DFT results

Within DFT (r2SCAN), quartz-type AlAsO4 (at 300 K) is found to have a lattice thermal conductivity (κl) along [100] of 3.3 W/m·K, a lattice thermal conductivity along the b axis of 3.3 W/m·K and a lattice thermal conductivity along [001] of 7.0 W/m·K. MgAgAs-type NiLuSb (at 600 K) was studied in DFT (r2SCAN), where its lattice contribution to the thermal conductivity equals 5.3 W/m·K, its isotopically pure lattice thermal conductivity equals 5.4 W/m·K, its lattice thermal conductivity of a polycrystal with 100 nm grains equals 3.8 W/m·K, its thermal diffusivity due to phonons equals 2.6 mm²/s, its constant-volume heat capacity equals 2.04 MJ/(m³ K) and its Cv-weighted anharmonic phonon linewidth as % of frequency equals 1.9. Within DFT (r2SCAN), CoGa2S4 [I-4] (at 300 K) is found to have a lattice contribution to the thermal conductivity of 17 W/m·K, an isotopically pure lattice thermal conductivity of 17 W/m·K, a lattice thermal conductivity of a polycrystal with 100 nm grains of 7.2 W/m·K, a thermal diffusivity due to phonons of 9.5 mm²/s, a constant-volume heat capacity of 1.78 MJ/(m³ K) and a Cv-weighted anharmonic phonon linewidth as % of frequency of 0.60. Within r2SCAN+rVV10, AlGa2AsTe3 [Cm] (at 300 K) is found to have a lattice contribution to the thermal conductivity of 5.9 W/m·K, an isotopically pure lattice thermal conductivity of 6.0 W/m·K, a lattice thermal conductivity of a polycrystal with 100 nm grains of 3.7 W/m·K, a thermal diffusivity due to phonons of 4.3 mm²/s, a constant-volume heat capacity of 1.37 MJ/(m³ K) and a Cv-weighted anharmonic phonon linewidth as % of frequency of 0.80. HfO2 [Pmn2_1] (at 300 K) was studied in DFT (r2SCAN), where its lattice thermal conductivity (κl) along [100] equals 15 W/m·K, its lattice thermal conductivity along the b axis equals 10 W/m·K and its lattice thermal conductivity along [001] equals 15 W/m·K. Measurements on HfO2 (monoclinic, P21/c) find a thermal conductivity of 1.67 W/(m K) (311 K). Measurements on HfO2 (phase not stated) find a thermal conductivity of 1.67 W/(m K) (311 K). beta-HfNBr (at 600 K) was studied in r2SCAN+rVV10, where its lattice thermal conductivity (κl) along [100] equals 9.1 W/m·K, its lattice thermal conductivity along the b axis equals 9.1 W/m·K and its lattice thermal conductivity along [001] equals 0.78 W/m·K. NiScGaO4 [Imma] (at 300 K) was studied in r2SCAN+U, where its lattice thermal conductivity (κl) along [100] equals 29 W/m·K, its lattice thermal conductivity along the b axis equals 30 W/m·K and its lattice thermal conductivity along [001] equals 27 W/m·K. Sc5CsS8 [C2/m] (at 300 K) was studied in DFT (r2SCAN), where its lattice thermal conductivity (κl) along [100] equals 2.0 W/m·K, its lattice thermal conductivity along the b axis equals 4.8 W/m·K and its lattice thermal conductivity along [001] equals 1.7 W/m·K. Within r2SCAN+U, AlFeCoO4 [P4_122] (at 600 K) is found to have a lattice contribution to the thermal conductivity of 8.4 W/m·K, an isotopically pure lattice thermal conductivity of 8.4 W/m·K, a lattice thermal conductivity of a polycrystal with 100 nm grains of 5.2 W/m·K, a thermal diffusivity due to phonons of 2.2 mm²/s, a constant-volume heat capacity of 3.75 MJ/(m³ K) and a Cv-weighted anharmonic phonon linewidth as % of frequency of 3.0. α-NaMnO2 [C2/m] (at 300 K) was studied in r2SCAN+U, where its lattice contribution to the thermal conductivity equals 15 W/m·K, its isotopically pure lattice thermal conductivity equals 15 W/m·K, its lattice thermal conductivity of a polycrystal with 100 nm grains equals 11 W/m·K, its thermal diffusivity due to phonons equals 4.8 mm²/s, its constant-volume heat capacity equals 3.04 MJ/(m³ K) and its Cv-weighted anharmonic phonon linewidth as % of frequency equals 2.4. AgLa3SiSe7 [P6_3] (at 300 K) was studied in DFT (r2SCAN), where its lattice contribution to the thermal conductivity equals 1.5 W/m·K, its isotopically pure lattice thermal conductivity equals 1.5 W/m·K, its lattice thermal conductivity of a polycrystal with 100 nm grains equals 1.1 W/m·K, its thermal diffusivity due to phonons equals 0.97 mm²/s, its constant-volume heat capacity equals 1.50 MJ/(m³ K) and its Cv-weighted anharmonic phonon linewidth as % of frequency equals 1.5. Within r2SCAN+rVV10, SnTeSe4 [C2/m] (at 300 K) is found to have a lattice contribution to the thermal conductivity of 3.8 W/m·K, an isotopically pure lattice thermal conductivity of 3.9 W/m·K, a lattice thermal conductivity of a polycrystal with 100 nm grains of 2.6 W/m·K, a thermal diffusivity due to phonons of 2.6 mm²/s, a constant-volume heat capacity of 1.48 MJ/(m³ K) and a Cv-weighted anharmonic phonon linewidth as % of frequency of 2.9.